Computed values

| compound | case | theory | remark | net areal density of Ir atoms added per cycle at 400 °C [atoms/nm²] |
|---|---|---|---|---|
| thermal ALD of Ir on Ir(100) from Ir(C2H4)2(acac), then O3 | doses: 10 Pa for 2 s then 100 Pa for 10 s, with 5 s purges, acac: acetylacetonate | a mean-field microkinetic model on rev-vdW-DF2 (worse than guessing on published processes) | this model missed its lab check; the precursor already loosens a ligand as it lands; the model has no sink for the precursor's carbon, so any that stays limits growth; etching; that may be false, as this functional puts deposition too far uphill; the outcome rests on a by-product's vapour pressure, which is very unsure; etching may be this functional's error | -5.1 |